RbCuF3 (I4/mcm): calculated and measured properties

Lattice constant c. Calculations give 7.908 Å with r2SCAN. Measurements give 7.912 Å and 7.894 Å (tetragonal distorted perovskite).

Lattice constant a. Calculations give 5.936 Å with r2SCAN. Experiment gives 6.001 Å (tetragonal distorted perovskite).